Computed values

- Sn5Si (P-1): r²SCAN cohesive energy of the solid 3.43 eV/atom, N(E_F) 0.015 per eV per atom
- Rh2CoIn (#225): r²SCAN cohesive energy of the solid 4.67 eV/atom
- YScZrO5 (P-1): r²SCAN cohesive energy of the solid 7.28 eV/atom
- BiAsS3 (#14): r²SCAN+rVV10 cohesive energy of the solid 3.27 eV/atom